DFT results

Li3Mn2Cr3Se8 [P-3m1] by r2SCAN+rVV10 => E_f -1.0 eV per atom
Li2MoNF5 [P-1] by r2SCAN => E_f -2.6 eV per atom
RbNdS2 [R-3m] by r2SCAN+rVV10 => E_f -2.1 eV per atom
ordered In0.5Ga0.5Te [C2/m] by r2SCAN => E_f -0.4 eV per atom
YF3 [Pm-3m] by PBE => E_f -4.1 eV per atom; vs measured: YF3 (Pnma): formation enthalpy = -1720.8 kJ/mol
CoGeF8 [P21/c] by r2SCAN+U => E_f -2.1 eV per atom
Sr2CrMoO6 [C2/m] by r2SCAN+U => E_f -2.7 eV per atom
BiCuOSe [P4/nmm] by r2SCAN+rVV10 => E_f -0.8 eV per atom
CsRbTaSbO6 [C2/m] by r2SCAN => E_f -2.3 eV per atom
Li3V5O8 [P1] by r2SCAN+U => E_f -2.4 eV per atom
LiBeB2C2 [P63/mmc] by r2SCAN => E_f -0.1 eV per atom
HfNi2OsB2 [P6222] by r2SCAN => E_f -0.6 eV per atom
MnNi2Cu [P4/mmm] by r2SCAN => E_f -0.1 eV per atom
UHfO4 [R-3m] by r2SCAN+U => E_f -3.7 eV per atom
Li2MnAlH6 [P-3m1] by r2SCAN => E_f -0.3 eV per atom
K2PtAs2 [Cmcm] by optB86b-vdW => E_f -0.4 eV per atom
KRu2Cl6 [P-31m] by r2SCAN => E_f -1.0 eV per atom
BaSrRu2O6 [I4/mmm] by r2SCAN => E_f -2.0 eV per atom
Al3CrO6 [Cm] by r2SCAN+U => E_f -3.1 eV per atom
MoSi2-type Cr2Al by PBE => E_f -0.1 eV per atom; vs measured: formation enthalpy = -32.7 kJ/mol (C11)
Pd5CuBi4 [Pmm2], NM calculation by r2SCAN => E_f -0.2 eV per atom
KInSe2 [R-3m] by r2SCANh => E_f -1.1 eV per atom
VI2 [Pnma] by r2SCAN => E_f -0.8 eV per atom; vs measured: VI2 (P-3m1): formation enthalpy = -256.1 kJ/mol (298.15 K)
CuAu-ordered In0.5Ga0.5Sb by r2SCAN => E_f -0.2 eV per atom
Tl2SnS3 [Cmc21] by r2SCAN => E_f -0.5 eV per atom
P2TeSBr4 [P1] by r2SCAN+D4 => E_f -0.2 eV per atom
CdPoO3 [Cc] by PBEsol => E_f -1.1 eV per atom
NaLi2Zn3P3 [R3m] by r2SCAN => E_f -0.6 eV per atom
SnO(OH)2 [Cm] by r2SCAN+rVV10 => E_f -1.4 eV per atom
Fe5Si2P [Cmcm] by r2SCAN => E_f -0.2 eV per atom
PbHgIn2Se4 [I422] by HSEsol => E_f -0.4 eV per atom
EuAu2InO4 [P2/m] by r2SCAN => E_f -1.6 eV per atom